amorphous indium gallium zinc oxide with an atomic ratio of In:Ga:Zn = 3:1:2, Ga atom (bonded to 4 O; 3.72 Å from the defect) at interstitial H (charge -1; as H on metal; nearest metals Zn at 1.6 Å, Zn at 1.8 Å, Zn at 3.0 Å, Zn at 3.6 Å and Ga at 3.7 Å) by DFT (r2SCAN) (remark: not checked against measurements; a learned potential made the glass; usually not the lowest form at this charge; includes a lasting rearrangement of the glass; without the cell's charged background, about 0.2 eV higher per unit of positive charge; with the core hole its sign may differ) => initial-state Ga 1s binding-energy shift (relative to its element's mean in the defect-free film) -0.01 eV, initial-state Ga 1s binding-energy shift (relative to the same atom without the defect) -0.05 eV